DFT results

| compound | space group | theory | μ_h (p = 10¹⁹ cm⁻³, 300 K, AMSET) [cm²/Vs] | inverse hole lifetime due to polar phonons in the impurity-free crystal at room temperature [per ps] | ratio of POP to total scattering rate for holes in the pristine crystal at room temperature [%] |
|---|---|---|---|---|---|
| YHSe | P-6m2 | AMSET (r²SCAN's bands fitted to HSE06's, with spin-orbit coupling) | 211 | 31.0 | 98 |